Simulation summary

Compound	Case	Theory	Remark	⁹¹Zr anisotropic hyperfine coupling constant b (A∥ = a + 2b) [MHz]
baddeleyite (ZrO2)	gallium–nitrogen complex (Ga_{Zr}–N_{O}), charge +1, spin 1/2, on the O site with 3 Zr at a mean 2.09 Å, about C1 symmetry, nucleus: Zr with 7 O at 2.02 to 2.37 Å, 3.29 Å from the atom with the most spin	PBEsol on HSE06 geometries	this charge is never the stable one; the isotropic part lacks core polarization	-2.40